First-principles data

Task: estimate the r²SCAN+rVV10 result for B(NMe2)3 adsorbed on α-cristobalite SiO2(101) with 4.9 single silanols per nm² (adsorbed without dissociation, 0.61/nm²).
Answer: Bader net charge on the adsorbed molecule or its fragments 0.10 e and E_vac(after adsorption) − E_vac(before adsorption) -0.74 eV

Task: estimate the rev-vdW-DF2 result for CH2CHC adsorbed on Ir(111).
Answer: net adsorbate charge (Bader partitioning of the electron density) -0.39 e, work function shift on adsorption at 1 adsorbate per 1.03 nm² -0.50 eV and highest harmonic vibrational frequency of the adsorbate 3028 cm-1

Q: What does rev-vdW-DF2 give for the CH2NH2/Ru(10-11) adsorption system?
A: The net adsorbate charge (Bader partitioning of the electron density) is -0.15 e, the work function shift on adsorption at 1 adsorbate per 0.93 nm² is -1.02 eV and the highest harmonic vibrational frequency of the adsorbate is 3414 cm-1.

Task: estimate the rev-vdW-DF2 result for CH3 adsorbed on Mo(110) precovered with 2.3 (Cp) per nm² (1.75 nm² cell).
Answer: net adsorbate charge (Bader partitioning of the electron density) -0.55 e, work function change upon adsorption, ΔΦ 0.05 eV and highest harmonic vibrational frequency of the adsorbate 2770 cm-1

Task: estimate the rev-vdW-DF2 result for the SiHCl2/Rh(211) adsorption system (remark: some starts fell apart, so it may be short-lived).
Answer: net adsorbate charge (Bader partitioning of the electron density) 0.14 e, work function shift on adsorption at 1 adsorbate per 1.07 nm² 0.09 eV and highest harmonic vibrational frequency of the adsorbate 2140 cm-1

Task: estimate the r²SCAN+rVV10 result for NEt3 adsorbed on Si(100)-(2×1), with one Cl on each dimer atom (adsorbed without dissociation, 0.85/nm²).
Answer: Bader net charge on the adsorbed molecule or its fragments 0.03 e and E_vac(after adsorption) − E_vac(before adsorption) -0.25 eV